Simulation summary

clean Ir(111) surface, surface Ir atom (bonded to 9 Ir, and to N of the adsorbate; level with the adsorbate-free surface's top heavy atom; one of 3 alike) beside the adsorbed product of the step N2H4 → NHNH2* + H* (N2H4 dissociates at a bond to H), surface coverage 0.98 nm⁻² by r2SCAN+rVV10 (remark: the product may have lower forms) -> Ir-Ir bond length (min) 2.64 Å, longest Ir-Ir bond distance 2.80 Å, Ir–N(ads) bond length 2.13 Å